Computed values

Calculations on the (110) surface plane of ZnMn (space group Pm-3m, No. 221) (6.2 Å thick layer) with GGA-PBEsol (remark: doubtful) yield a spin polarisation near the Fermi level of -56.04 %. Calculations on a (0001) film of FeCo2 (about 12 Å thick ({111} on the underlying cubic axes), with Ir for the outermost Co) with GGA-PBEsol (remark: doubtful) yield a spin polarisation near the Fermi level of 3.74 %. Calculations on a (0001)-oriented film of Rh (t ≈ 11 Å, outermost Rh atoms replaced with Co) with GGA-PBEsol yield a spin polarisation near the Fermi level of -9.51 % and a largest spin moment on one atom of 2.039 μB. Calculations on Ru2Mn4SiGe (space group P-4m2, No. 115) with GGA-PBE (remark: doubtful: the average over energy may be far from the value at the Fermi level itself, and can even change the other way) yield a spin polarisation near the Fermi level of 77.07 %.